An In atom (neighbours O at 2.08, 2.20, 2.23 and 2.31 Å; nearest metal Ga at 2.91 Å; 1.47 Å from the defect) with the most spin in its sphere at an O vacancy holding one H (charge 0; as H on metal; the missing O was bonded to 1 In and 2 Ga; nearest metals In at 1.5 Å, Ga at 1.8 Å, Zn at 2.3 Å, Ga at 2.8 Å and Zn at 3.7 Å) in amorphous phase of In-Ga-Zn-O with 1:2:1 cation stoichiometry was studied in HSE06 on r²SCAN geometries (remark: not checked against measurements; a learned potential made the glass; this method's Ga and In couplings were 30 to 70% too small in two measured radicals; the isotropic part lacks core polarization; this form is never the stable one in HSE06), where its isotropic ¹¹⁵In hyperfine coupling equals 3242 MHz, its principal ¹¹⁵In hyperfine value (smallest in size) equals 3152 MHz, its principal ¹¹⁵In hyperfine value (middle in size) equals 3161 MHz and its principal ¹¹⁵In hyperfine value (largest in size) equals 3412 MHz.
Within HSE06 on r²SCAN geometries, an In atom (neighbours O at 2.11, 2.12, 2.12, 2.17 and 2.21 Å; nearest metal Zn at 3.13 Å; 4.8 Å from the defect) at an O vacancy (charge +1; the missing O was bonded to 1 In, 1 Ga and 2 Zn; nearest metals Ga at 1.9 Å, In at 2.2 Å, Zn at 2.4 Å, Zn at 2.6 Å and Ga at 3.4 Å) in a-InGaZnO<sub>4</sub> obtained at a quenching rate of 270 K ps⁻¹ (remark: not checked against measurements; a learned potential made the glass; this method's Ga and In couplings were 30 to 70% too small in two measured radicals; the isotropic part lacks core polarization; this form is never the stable one in HSE06) is found to have an isotropic ¹¹⁵In hyperfine coupling of 42.0 MHz, a principal ¹¹⁵In hyperfine value (smallest in size) of 40.1 MHz, a principal ¹¹⁵In hyperfine value (middle in size) of 40.2 MHz and a principal ¹¹⁵In hyperfine value (largest in size) of 45.6 MHz.
An In atom (neighbours O at 2.07, 2.14, 2.18, 2.20, 2.32 and 2.52 Å; nearest metal Ga at 3.00 Å; 4.19 Å from the defect) at an O vacancy (charge +1; the missing O was bonded to 1 In and 3 Ga; nearest metals In at 2.0 Å, Ga at 2.1 Å, Ga at 2.2 Å, Ga at 2.4 Å and Ga at 3.1 Å) in amorphous oxide of In and Ga in the atomic ratio 1:2 was studied in LAK on r²SCAN geometries (remark: not checked against measurements; a learned potential made the glass; the isotropic part lacks core polarization; this form is never the stable one in HSE06), where its isotropic ¹¹⁵In hyperfine coupling equals 91.0 MHz, its principal ¹¹⁵In hyperfine value (smallest in size) equals 88.0 MHz, its principal ¹¹⁵In hyperfine value (middle in size) equals 88.0 MHz and its principal ¹¹⁵In hyperfine value (largest in size) equals 96.0 MHz.
An In atom (neighbours O at 2.09, 2.13, 2.15, 2.20 and 2.28 Å; nearest metal Zn at 3.10 Å; 7.05 Å from the defect) at an O vacancy holding one H (charge 0; as H on metal; the missing O was bonded to 1 In and 3 Ga; nearest metals Ga at 1.8 Å, Ga at 2.0 Å, Ga at 2.4 Å, In at 2.5 Å and Ga at 3.3 Å) in amorphous phase of In-Ga-Zn-O with 1:4:1 cation stoichiometry was studied in DFT (r2SCAN) (remark: not checked against measurements; a learned potential made the glass; this method's Ga and In couplings were 30 to 70% too small in two measured radicals; the isotropic part lacks core polarization; this form is never the stable one in HSE06), where its isotropic ¹¹⁵In hyperfine coupling equals 158 MHz, its principal ¹¹⁵In hyperfine value (smallest in size) equals 154 MHz, its principal ¹¹⁵In hyperfine value (middle in size) equals 155 MHz and its principal ¹¹⁵In hyperfine value (largest in size) equals 165 MHz.
Within LAK on r²SCAN geometries, an In atom (neighbours O at 2.02, 2.03, 2.14 and 2.22 Å; nearest metal Zn at 2.97 Å; 2.06 Å from the defect) at an O vacancy (charge +1; the missing O was bonded to 1 In, 1 Ga and 1 Zn; nearest metals Ga at 1.7 Å, Zn at 1.9 Å, In at 2.1 Å, Zn at 3.3 Å and In at 3.4 Å) in amorphous phase of In-Ga-Zn-O with 2:1:2 cation stoichiometry (remark: not checked against measurements; a learned potential made the glass; the isotropic part lacks core polarization; this form is never the stable one in HSE06) is found to have an isotropic ¹¹⁵In hyperfine coupling of 471 MHz, a principal ¹¹⁵In hyperfine value (smallest in size) of 434 MHz, a principal ¹¹⁵In hyperfine value (middle in size) of 435 MHz and a principal ¹¹⁵In hyperfine value (largest in size) of 544 MHz.
An In atom (neighbours O at 2.07, 2.08, 2.13 and 2.23 Å; nearest metal In at 2.86 Å; 4.76 Å from the defect) at an O vacancy (charge +1; the missing O was bonded to 2 In and 2 Zn; nearest metals Zn at 2.1 Å, Zn at 2.2 Å, In at 2.3 Å, In at 2.6 Å and Zn at 3.3 Å) in amorphous In-Zn oxide (In:Zn = 1:2) was studied in LAK on r²SCAN geometries (remark: not checked against measurements; a learned potential made the glass; it may ionize in a larger cell; the isotropic part lacks core polarization; this form is never the stable one in HSE06), where its isotropic ¹¹⁵In hyperfine coupling equals 1748 MHz, its principal ¹¹⁵In hyperfine value (smallest in size) equals 1682 MHz, its principal ¹¹⁵In hyperfine value (middle in size) equals 1687 MHz and its principal ¹¹⁵In hyperfine value (largest in size) equals 1875 MHz.
An In atom (neighbours O at 2.02, 2.08, 2.09, 2.11 and 2.20 Å; nearest metal In at 3.08 Å; 5.28 Å from the defect) at an O vacancy (charge +1; the missing O was bonded to 2 In and 2 Ga; nearest metals Ga at 1.8 Å, In at 2.5 Å, Ga at 2.6 Å, In at 2.8 Å and Ga at 3.4 Å) in amorphous In-Ga oxide (In:Ga = 2:1) was studied in LAK on r²SCAN geometries (remark: not checked against measurements; a learned potential made the glass; it may ionize in a larger cell; the isotropic part lacks core polarization; this form is never the stable one in HSE06), where its isotropic ¹¹⁵In hyperfine coupling equals 116 MHz, its principal ¹¹⁵In hyperfine value (smallest in size) equals 111 MHz, its principal ¹¹⁵In hyperfine value (middle in size) equals 112 MHz and its principal ¹¹⁵In hyperfine value (largest in size) equals 126 MHz.
An In atom (neighbours O at 2.10, 2.13, 2.16, 2.26, 2.27 and 2.29 Å; nearest metal In at 3.13 Å; 4.31 Å from the defect) at an O vacancy (charge +1; the missing O was bonded to 1 In and 2 Ga; nearest metals Ga at 1.7 Å, In at 2.1 Å, Ga at 2.1 Å, Ga at 3.2 Å and In at 3.2 Å) in amorphous In-Ga oxide (In:Ga = 3:1) was studied in HSE06 on r²SCAN geometries (remark: not checked against measurements; a learned potential made the glass; this method's Ga and In couplings were 30 to 70% too small in two measured radicals; the isotropic part lacks core polarization; this form is never the stable one in HSE06), where its isotropic ¹¹⁵In hyperfine coupling equals 87.0 MHz, its principal ¹¹⁵In hyperfine value (smallest in size) equals 83.0 MHz, its principal ¹¹⁵In hyperfine value (middle in size) equals 84.0 MHz and its principal ¹¹⁵In hyperfine value (largest in size) equals 95.0 MHz.